Calculated properties

monoclinic LaO₂ [No. 12] by optB88-vdW → volume 15.7 Å³ per atom
tetragonal Hf₃Cu₂ [No. 139], under 4 GPa pressure by SOGGA11 → volume 18.3 Å³ per atom
monoclinic Zr₆AlGa₂C₃ [No. 12] by PET-OMAD-S (machine-learned potential) → volume 16.6 Å³ per atom
trigonal Hf₂NbSe₂Te₄ [No. 156] by rVV10 → volume 28.2 Å³ per atom
tetragonal MoPt₃ [No. 139] by DFT (PBEsol) → volume 14.9 Å³ per atom
cubic Ti₄O [No. 221] by MACE-MPA-0 (machine-learned potential) → volume 13.8 Å³ per atom
rhombohedral NiHgF₆ [No. 148] by PBEsol+U → volume 12.5 Å³ per atom
orthorhombic TiGe [No. 63] by MACE-MPA-0 (machine-learned potential) → volume 16.0 Å³ per atom
monoclinic CdZn₂HgSeTe₃ [No. 8], (001)-plane biaxial strain: +1% by hybrid DFT (HSE06) → volume 30.7 Å³ per atom
MgScPtZn [F-43m] by DFT (r2SCAN) → volume 16.9 Å³ per atom
YSc2InN4 [Cmmm] by revTPSS → volume 12.7 Å³ per atom
orthorhombic Ba₂CoO₃ [No. 71] by DFT (r2SCAN) → volume 16.8 Å³ per atom